DFT results

Compound & Symmetry & System & Theory & Calculated band gap [eV] \\
\hline
FeCu4S4 & I-42m & +1% uniaxial strain along [001] & HISS & 0.00 \\